First-principles data

Compound & Space group & Case & Functional & Remark & Result \\
\hline
aqueous-phase oxidation of the Ge-Ge bond of Ge(OH)$_3$-GeH$_3$ (Ge cluster model) by H$_2$O$_2$ + F⁻ & - & 3 additional explicit water molecules, 1 M preassociated etchant, stepwise oxidation & LC-ωPBE-D3(BJ)/SMD//B3LYP-D4 & this method missed its lab check & Gibbs energy of the reactant complex relative to the separated reactants (25 °C) 13.2 kJ/mol; Gibbs energy of the first transition state relative to the separated reactants (Ge-O forms and H transfer, 25 °C) 53.9 kJ/mol; Gibbs energy of the intermediate relative to the separated reactants (adduct, 25 °C) 54.9 kJ/mol; Gibbs energy of the second transition state relative to the separated reactants (Ge-O forms, Ge-Ge breaks, O-O breaks and 2 H transfers, 25 °C) 143.4 kJ/mol; Gibbs energy of the product complex relative to the separated reactants (25 °C) -352.2 kJ/mol \\
loss of one Cl atom from adsorbed MoOCl$_4$ to the Mo(321) surface, leaving MoOCl$_3$* and Cl*, at a CO precoverage of 7.2 per nm² & - & slab cell with a surface area of 1.11 nm² & rev-vdW-DF2 & the layer rearranges into a higher form than its reference, and a lower one may exist & Mo-Cl distance in the transition state (breaking bond) 2.92 Å; magnitude of the transition state's imaginary frequency (rigid slab) 74 cm-1; net Bader charge on the adsorbate in the transition state -1.95 e; zero-point correction to the forward barrier -0.02 eV \\
monoclinic hafnium oxide & - & tin substituting for hafnium paired with aluminum substituting for hafnium, charge 0, spin 1/2, about C1 symmetry, nucleus: O with 1 Al at 1.85 Å and 2 Hf at 2.04 to 2.13 Å, 2.64 Å from the atom with the most spin & r2SCAN on HSE06 geometries & a lower, rearranged state exists; in a test radical the isotropic part was over 25% off the all-electron value & isotropic ¹⁷O hyperfine coupling a -10.1 MHz; axial ¹⁷O hyperfine coupling b (A∥ = a + 2b) -9.42 MHz \\
diffusion of the pair of substitutional B and a vacancy on Si sites along the (101) twin boundary in MnP-type NiSi & - & - & r²SCAN & not checked against measurements & migration barrier (along [010]) 1.14 eV; migration barrier (along [-101]) 1.50 eV; migration barrier in the easiest direction minus the bulk's 0.27 eV; migration barrier in the easiest direction minus the bulk's, plus the segregation energy 0.22 eV \\
HZO & No. 7 & fluorine substituting for oxygen paired with fluorine substituting for oxygen, polar orthorhombic phase, Hf and Zr in alternate (001) planes, charge +1, spin 1/2, on the O site with 1 Hf and 2 Zr at a mean 2.11 Å and the O site with 2 Hf and 1 Zr at a mean 2.11 Å, about C1 symmetry, nucleus: F with 2 Zr at 2.18 to 2.30 Å, 1 Hf at 2.23 Å and 1 O at 2.47 Å, part of the defect, 2.18 Å from the atom with the most spin & r2SCAN on HSE06 geometries & this charge is never the stable one; in a test radical the isotropic part was over 25% off the all-electron value & isotropic ¹⁹F hyperfine coupling a 9.24 MHz; axial ¹⁹F hyperfine coupling b (A∥ = a + 2b) 11.1 MHz \\
β-Si3N4(0001) with 6.0 NH2 and 6.0 NH per nm² & - & etch step (*N)2TiF2 + HF(g) + H2O(g) → (*N)TiF3 + *NH + H2O(g) (HF breaking the Ti-N back bond, with H2O as the proton's relay; once the site has reacted with 1 HF; Ti in place of the reacting Si atom; the site also has a dative bond to *NH2), 1.50 nm² cell & r2SCAN+rVV10 & not checked against measurements & reaction energy (from the separated reactants to the separated products) -0.97 eV; reaction energy (from the separated reactants to the adsorbed products, before desorption) -1.52 eV \\
reaction Ru(dmpd)2* + H* → Ru(dmpd)* + Hdmpd* on Ru(0001) & - & Hdmpd: 2,4-dimethyl-1,3-pentadiene, dmpd: 2,4-dimethylpentadienyl & optB88-vdW//rev-vdW-DF2 & the same calculation in rev-vdW-DF2 missed its lab check; the path may rise further; the barrier may be far too high, as the path may not begin at the reactant's lowest pose; only an estimate, as no saddle converged & activation barrier from the separately adsorbed reactants 0.61 eV \\
In dangling bond (backed by two P and one O) with Si in place of the In near the interface of Al2O3 on In-terminated InP(001) & - & within InP at 0.3 Å from interface 2, formed by Al$_2$O$_3$ and the lower InP(001) surface ending in a cation plane & HISS & one site in one model; one charge is only metastable; the defect moves or rebonds away from this site; a nearby site is lower; a lower state of another sort isn't counted; the same calculation in HSE06 missed its lab check & transition level above valence band of InP (+1/0) 3.30 eV \\
amorphous In-Zn oxide (In:Zn = 1:2) & - & O atom (neighbours Zn at 1.92 Å (which has 3 O), Zn at 1.93 Å (4 O), Zn at 1.97 Å (4 O), Zn at 2.13 Å (5 O); 3.31 Å from the defect) at an O vacancy (charge +2; the missing O was bonded to 1 In and 3 Zn; nearest metals Zn at 2.3 Å, In at 2.4 Å, Zn at 2.8 Å, Zn at 2.9 Å and Zn at 3.0 Å) & LAK on r2SCAN geometries & such values missed their lab check; a learned potential made the glass & quadrupole coupling C_Q of ¹⁷O 2.54 MHz; field-gradient asymmetry η 0.56 \\
N_2O≡Si• dangling bond with added Br, near the Si$_4$O$_5$N$_2$/Si(001) interface & - & 4.1 Å into the a-Si$_4$O$_5$N$_2$ from interface 1 & HSE & one site in one model; shallow levels aren't counted; a lower structure may be missing & stable charge across the gap of Si 0.00 e \\
gas-phase reaction SiCl$_4$ + HBr → SiBrCl$_3$ + HCl & - & - & ωB97M-V//ωB97X-D3(BJ) & this method missed its lab check on activation energies & activation enthalpy at 298 K (from separated reactants, singlet path) 171.9 kJ/mol \\
Nb(110) surface carrying 1.1 adsorbed nitrogen atoms per nm², with no termination before adsorption & - & 0.92 nm² slab cell & rev-vdW-DF2//r2SCAN+rVV10 & r2SCAN+rVV10 missed its lab check on level shifts & work function 4.67 eV; change in work function from the unmodified surface -0.05 eV \\
pre-abstraction complex for CrO$_2$Cl$_2$ + CH$_3$ → CrO$_2$Cl + CH$_3$Cl (gas phase) & - & spin doublet & ωB97X-D3(BJ) & - & entropy at 298 K and 1 bar relative to the separated reactants -67.8 J/(mol K); total Hirshfeld charge on the first reactant's atoms -0.01 e; net spin population on the first reactant's atoms 0.03 \\
a-InGaZnO$_4$ cooled at a rate of 3 × 10¹² K/s & - & In atom (with a share of the trapped electrons; neighbours O at 2.22, 2.27, 2.34 and 2.39 Å; H at 2.12 Å; nearest metal In at 2.84 Å; 1.73 Å from the defect) at an O vacancy holding one H (charge -1; as H on metal; the missing O was bonded to 2 In and 2 Zn; nearest metals In at 1.7 Å, Zn at 1.9 Å, In at 2.1 Å, Zn at 2.4 Å and Ga at 3.4 Å) & LAK ΔSCF on r2SCAN geometries & not checked against measurements; a learned potential made the glass; it may ionize in a larger cell; metals trap two of the electrons, and in HSE06 such forms are almost never as stable as charge +1; without the cell's charged background, about 0.2 eV higher per unit of positive charge & core-level In 3d binding-energy shift (relative to its element's mean in the defect-free film) 0.14 eV \\
pristine (111) facet of Ir & - & ordered monolayer of the phosphonic acid C6H7O3P (R-PO(OH)2 → RPO3* + H2, R = phenyl), 3.93 × 10¹⁴ molecules/cm², 2 per cell & r2SCAN+rVV10 on rev-vdW-DF2 geometries & this kind of calculation missed its lab check; such changes were mostly too negative & change in work function on coating -1.80 eV \\
amorphous In-Ga oxide (In:Ga = 1:1) & - & In atom (bonded to 6 O; to 7 O without the defect; 2.21 Å from the defect) at an O vacancy holding one H (charge -1; as H on metal; the missing O was bonded to 2 In and 2 Ga; nearest metals Ga at 1.9 Å, In at 2.1 Å, In at 2.2 Å, Ga at 2.3 Å and Ga at 3.6 Å) & r²SCAN & not checked against measurements; a learned potential made the glass; metals trap two of the electrons, and in HSE06 such forms are almost never as stable as charge +1; without the cell's charged background, about 0.2 eV higher per unit of positive charge; with the core hole its sign may differ & initial-state In 1s binding-energy shift (relative to its element's mean in the defect-free film) 0.15 eV; initial-state In 1s binding-energy shift (relative to the same atom without the defect) 0.36 eV \\
(2×1) phase of H-covered Ge(001) & - & reaction SnH4(g) + H* → SnH3* + H2(g) (exchange with a surface group; the two bonds swap partners) at a surface Sn atom next to Ge, in-plane supercell area 2.56 nm² & ωB97M-V//r2SCAN+rVV10 with a CCSD(T) cluster correction & not checked against measurements & adsorption energy before reaction (negative if bound) -0.31 eV; reaction energy (from the separated reactants to the separated products) -0.83 eV; reaction energy (from the separated reactants to the adsorbed products, before desorption) -0.89 eV; desorption energy of the gaseous product 0.06 eV \\
Ta4N5 & I4/m & Ni migration by the interstitial mechanism & RPBE on r2SCAN geometries & not checked against measurements & migration barrier (along [001]) 4.74 eV; upper bound on the migration barrier (in all three dimensions) 4.76 eV; solution energy at the highest saddle (against bulk Ni) 6.94 eV \\
c-silicon & - & substitutional indium, in the q = -1 charge state & PBEsol (partly with r2SCAN force constants) + T-matrix & not checked against measurements & lowest resonant phonon-scattering frequency (sharp or broad, from the scattering phase shifts) 2.2 THz \\
clean ZrN(100) surface with an adsorbed Mg_2 cluster & - & lowest-energy isomer identified, without surface reaction & RPBE & the same calculation in r2SCAN+rVV10 missed its lab check & binding energy per atom against isolated adatoms (positive if bound) 0.21 eV; energy to detach one atom as an isolated adatom 0.41 eV; energy per atom relative to the bulk metal 0.52 eV; binding energy per atom against free atoms (positive if bound) 0.81 eV \\
F substituting for S in an isolated 2H-WS$_2$ monolayer biaxially stretched by 4% & - & - & rev-vdW-DF2 & such values missed their lab check & transition level above valence band (+1/0) 0.39 eV; transition level below conduction band (+1/0) 0.62 eV; transition level relative to the vacuum level (+1/0) -5.35 eV \\
extra Sb atom in hydrogenated amorphous silicon carbide (SiC:H) with 42% H & - & E$_F$ halfway between the valence and conduction band edges & r²SCAN & not checked against measurements; the glass is a bond-switching model & most stable charge state 0.00 e \\
an O vacancy near the interface of amorphous La2O3 on amorphous HfO2 & - & 0.5 Å into the amorphous La2O3 from interface 1, total charge 0, reaction: the O vacancy + H2 → 2 H on its cations & r²SCAN & one path at one site in one model; the start was held apart, and is no minimum; the H2 is bound to the site; a doubtful saddle; no saddle lies above both ends; only H's modes are counted; not checked against measurements & zero-point correction to the forward barrier (with hydrogen) 0.000 eV; zero-point correction to the forward barrier (with deuterium) 0.000 eV; zero-point correction to the reverse barrier (with hydrogen) 0.012 eV; zero-point correction to the reverse barrier (with deuterium) 0.008 eV; zero-point correction to the reaction energy (with hydrogen) -0.012 eV; zero-point correction to the reaction energy (with deuterium) -0.008 eV \\
CH$_2$N* → HCN* + H* on a RuSi(110) slab (CsCl type, Ru/Si-terminated) with a preadsorbed Si coverage of 14.4 nm⁻² & - & slab cell with a surface area of 0.97 nm² & harmonic transition-state theory on RPBE//rev-vdW-DF2 & the surface itself rearranges & log10 of the backward rate constant in s⁻¹ (300 °C, per site at unit coverages) 3.6 \\
insertion channel of the gas-phase SiF$_2$ + Pt(CH$_3$)$_2$(CO)$_2$ reaction leading to Pt(SiF$_2$CH$_3$)(CH$_3$)(CO)$_2$ & - & - & transition-state theory with Eckart tunneling on r2SCAN-D4//ωB97X-D3(BJ) & the same calculation in ωB97M-V missed its lab check on rates; may be far slower at low pressure & log10 of the rate constant in cm³ molecule⁻¹ s⁻¹ (100 °C, high-pressure limit) -12.6; log10 of the rate constant in cm³ molecule⁻¹ s⁻¹ (200 °C, high-pressure limit) -13.1; log10 of the rate constant in cm³ molecule⁻¹ s⁻¹ (300 °C, high-pressure limit) -13.4; log10 of the rate constant in cm³ molecule⁻¹ s⁻¹ (400 °C, high-pressure limit) -13.6 \\
AlF$_2$/RuAl(110) with mixed Al/Ru termination & - & - & rev-vdW-DF2 & - & net Bader charge on the adsorbate 0.28 e; work function change on adsorption (one adsorbate per 1.01 nm²) 0.69 eV; highest harmonic wavenumber of the adsorbate 816 cm-1 \\
interstitial Re in amorphous Ta$_4$N & - & inserted into the largest voids, then relaxed, average over sites & RPBE on r2SCAN geometries & not checked against measurements; a learned potential made the glass & solution energy (against bulk Re) -0.11 eV \\
Pca2_1 ZrO$_2$(001) ferroelectric capacitor with RuAl(110) top and bottom electrodes in short circuit & - & 8 cation planes thick, CsCl-type RuAl strained to fit the film, abrupt single-domain model, polarization counted from cubic fluorite, polarized from bottom to top, with one O moved from the film's outermost layer into the electrode at the bottom interface, one per 80 Å², neutral cell & r2SCAN+rVV10 & not checked against measurements & distance from the emptied site to the nearest Zr (after relaxation) 2.24 Å; distance from the emptied site to the nearest Ru (after relaxation) 1.95 Å; distance from the emptied site to the nearest O (after relaxation) 2.46 Å; distance from the emptied site to the nearest Al (after relaxation) 1.96 Å; distance from the moved O to the nearest Ru (after relaxation) 2.12 Å; distance from the moved O to the nearest O (after relaxation) 2.65 Å \\
AlN(10$\bar{1}$0) with 1 ML NH$_2$ atop surface Al and 1 ML H atop surface N (one per site) & - & band of the symmetric N-H stretch of weakly hydrogen-bonded NH2 bonded to Hf (one mode per cell) at the reacting site before the step N-H* + N-Hf(NH2)3* → (N)2Hf(NH2)2* + NH3 (earlier: HfCl4 binds at N-H and loses Cl as HCl, then NH3 replaces the grafted group's Cl with NH2, releasing HCl (three times)), 0.9 nm² per periodic cell & r2SCAN+rVV10 & - & harmonic wavenumber 3451 cm-1; harmonic wavenumber with D in place of H 2498 cm-1 \\
wurtzite gallium nitride & No. 186 & tin substituting for gallium paired with iron substituting for gallium, charge +1, spin 5/2, about Cs symmetry, nucleus: Ga with 4 N at 1.92 to 1.97 Å, 3.23 Å from the atom with the most spin, mean of 2 alike & r2SCAN on HSE06 geometries & - & net spin on the atom (in its Voronoi cell) 0.011 electrons \\
antipolar o-HfO$_2$ (Pbca) with 12.5% of cation sites occupied by Al and 6.25% by Mo & - & zero stress, one Hf$_{26}$Al$_4$Mo$_2$O$_{64}$ special quasirandom structure (SQS) & r²SCAN & not checked against measurements & shortest edge of the pseudocubic cell 4.967 Å; middle edge of the pseudocubic cell 5.021 Å; longest edge of the pseudocubic cell 5.184 Å \\
amorphous In-Ga-Zn oxide (In:Ga:Zn = 10:1:1) & - & metal atom (of those within 4 Å) whose 1s level changes most at interstitial H (charge +1) & HSE06 on r2SCAN geometries & such values missed their lab check, which had only other elements; a learned potential made the glass; some sites aren't minima in HSE06; some sites include a lasting rearrangement of the glass & size of the quadrupole coupling C_Q of ¹¹⁵In (mean over 22 sites where that is In) 193 MHz; size of the quadrupole coupling C_Q of ¹¹⁵In (lowest of 22 sites where that is In) 62 MHz; size of the quadrupole coupling C_Q of ¹¹⁵In (highest of 22 sites where that is In) 301 MHz; scatter (1σ) of the size of the quadrupole coupling C_Q of ¹¹⁵In (over 22 sites where that is In) 70 MHz; size of the quadrupole coupling C_Q of ¹¹⁵In (mean over the 8 sites where it's bonded to 5 O) 215 MHz; size of the quadrupole coupling C_Q of ¹¹⁵In (mean over the 13 sites where it's bonded to 6 O) 177 MHz \\